DFT results

## BAlP2 (R3m)
PBEsol results
static dielectric constant: 11.0